- initially adsorbate-free Al(110) slab with Cl added at an areal density of 4.4 nm⁻², recoil ejection of AlCl from the surface, kick along the outward normal to the group fragment of 1 Al and 1 Cl as a whole with ligands that it shared with its neighbours, which has 7 Al-Al, 1 Al-Cl and 1 Cl-Al bonds to the surface and whose Al lies 2.12 Å below the highest atom, 0.90 nm² cell at 0 K, one trajectory after a recoil of 3.208 eV: r²SCAN molecular dynamics rise of the fragment of 1 Al and 1 Cl (at 17.05 fs) 0.51 Å, rise of the fragment of 1 Al and 1 Cl (at 40.2 fs) 1.06 Å, rise of the fragment of 1 Al and 1 Cl (at 64.8 fs) 1.56 Å, rise of the fragment of 1 Al and 1 Cl (at 89.43 fs) 2.04 Å, rise of the fragment of 1 Al and 1 Cl (at 116.7 fs) 2.53 Å, rise of the fragment of 1 Al and 1 Cl (at 147.87 fs) 3.02 Å